Simulation summary

According to r2SCAN, polar orthorhombic (Pca21) HfO2 with Zr on 50% of the cation sites (stress-free, one quasi-random Hf16Zr16O64 cell) (remark: not checked against measurements) has a mean optical permittivity of 4.88.
At the r²SCAN+rVV10 level, the reaction B-N + H2 → B-H + H-N of one molecule with one B-N bond in SiBCN (amorphous, 8 at% H, model formula Si₂₈B₂₄N₅₄C₈H₁₀) (at one 1.46 Å bond selected for its low-energy transition state, attacked B coordinated to 1 N and 2 C, leaving N to 1 B and 2 Si at 98° and 130° to that bond) (remark: the glass is a bond-switching model; this glass's gap and easiest reactions may be those of defects; the attacked bond doesn't fully break) shows a zero-point correction to the transition-state energy (relative to the free gas and the empty glass) of 0.16 eV and a zero-point correction to the reaction energy (from the free gas and the empty glass) of 0.32 eV.
At the r²SCAN with half a core hole level, an O atom (neighbours Ga at 1.88 Å (which has 4 O), Zn at 1.90 Å (4 O), Zn at 1.95 Å (4 O), Zn at 2.10 Å (4 O)) in amorphous In-Ga-Zn oxide (In:Ga:Zn = 3:1:2) (defect-free, quenched sample 4, 1 eV broadening, energy scale calibrated to ZnO's measured peak) (remark: such values missed their lab check; a learned potential made the glass) shows an onset of the O K-edge absorption (where the cross-section reaches 0.25 Mb) of 532.76 eV, a centroid of the O K-edge absorption (over 528 to 548 eV) of 539.10 eV, a peak energy of the O K-edge absorption (1st of 2 peaks) of 537.6 eV and a peak energy of the O K-edge absorption (2nd of 2 peaks) of 542.5 eV.
At the rev-vdW-DF2 level, C2 adsorbed on Ru/Si-terminated CsCl-type RuSi(110) (remark: this method missed its lab check) shows a formation energy (against CH4(g) and H2(g)) of 4.33 eV.
According to RPBE//rev-vdW-DF2, the reaction Mo((CH3)3CN)2(N(CH3)2)2* + O* → Mo(CH3C(CH2)(CH3)N)((CH3)3CN)(N(CH3)2)2* + OH* on Mo(110) (remark: this method puts whole depositions too far uphill) has a reaction energy (each species adsorbed separately) of 1.07 eV.
According to r²SCAN+rVV10//rev-vdW-DF2, *SiHCH₃ → *CH₃ + *SiH on the Si-terminated (111) facet of CoSi₂ (remark: the same calculation in rev-vdW-DF2 missed its lab check) has an activation barrier from the adsorbed reactant of 1.37 eV.
At the optB86b-vdW on r²SCAN geometries level, palladium diffusion via vacancies in orthorhombic nickel monosilicide (space group Pnma) (substitutional on the Si site, paired with a Si vacancy, b < a < c setting, chemical potentials limited by the elemental phases or spontaneous vacancy formation, competing compounds neglected) (remark: the same calculation in r2SCAN missed its lab check; may not be converged with the cell's size; an upper bound; diffusion in real samples may be far faster) shows an activation energy of diffusion with equilibrium vacancies (Ni-rich) of 2.05 eV and an activation energy of diffusion with equilibrium vacancies (Si-rich) of 3.03 eV.
At the rev-vdW-DF2 level, the formation of CH₃CH(CH₃)CH₃* and RuCl(CO)₃* from Ru(CH₃CH(CH₂)CH₃)Cl(CO)₃* and H* on the Al termination of RuAl(100) shows a Ru-C distance in the transition state (breaking bond) of 2.57 Å, a C-H distance in the transition state (forming bond) of 1.79 Å, a magnitude of the transition state's imaginary frequency (rigid slab) of 847 cm-1, a net Bader charge on the adsorbate in the transition state of -2.46 e and a zero-point correction to the forward barrier of -0.05 eV.
According to HSE06 on r²SCAN geometries, interstitial H (charge 0; as H on metal; nearest metals In at 2.3 Å, Ga at 3.1 Å, In at 3.1 Å, Zn at 3.2 Å and In at 3.2 Å) in low-density non-crystalline InGaZnO₄ (mass density 5.24 g/cm³) (remark: not checked against measurements; a learned potential made the glass; this form is never the stable one in HSE06) has a standard deviation of the whole ESR pattern from In, Ga and H hyperfine splittings of 33.5 mT, a standard deviation of the whole ESR pattern from In, Ga and H hyperfine splittings (without the nucleus that adds most) of 23.0 mT and a participation ratio of the spin (as a share of a cell of about 170 atoms) of 0.016.
According to r²SCAN + T-matrix and Boltzmann transport, As_O in alpha-alumina (1E20 defects/cm3 of charge +5, As shifted off its lattice site (interstitial-like, adjacent vacancy), phonon scattering by carriers not included) (remark: this method missed its lab check on dopants that give free carriers) has a mean phonon-defect scattering rate from the mass change alone (2 THz) of 0.39 ns⁻¹, a mean phonon-defect scattering rate from the mass change alone (3 THz) of 2.7 ns⁻¹, a mean phonon-defect scattering rate from the mass change alone (4 THz) of 14 ns⁻¹, a mean phonon-defect scattering rate from the mass change alone (6 THz) of 130 ns⁻¹, a mean phonon-defect scattering rate from the mass change alone (8 THz) of 70 ns⁻¹ and a mean phonon-defect scattering rate from the mass change alone (12 THz) of 30 ns⁻¹.
According to r2SCAN, a Zn atom (bonded to 5 O; 2.44 Å from the defect) at interstitial H (charge +1; as a hydroxyl; nearest metals Zn at 2.2 Å, Zn at 2.3 Å, Zn at 2.4 Å, In at 2.8 Å and In at 2.9 Å) in amorphous In-Ga-Zn oxide (In:Ga:Zn = 5:1:6) (remark: not checked against measurements; a learned potential made the glass; without the cell's charged background, about 0.2 eV higher per unit of positive charge; with the core hole its sign may differ) has an initial-state Zn 1s binding-energy shift (relative to its element's mean in the defect-free film) of -0.10 eV and an initial-state Zn 1s binding-energy shift (relative to the same atom without the defect) of 0.21 eV.
At the r2SCAN level, an O dangling bond (backed by one Si) near the interface of SiO2 on Si(110) (5.8 angstroms inside the SiO₂ (amorphous) from interface 1) (remark: one site in one model; shallow levels aren't counted) shows a stable charge across the gap of Si of -1 e.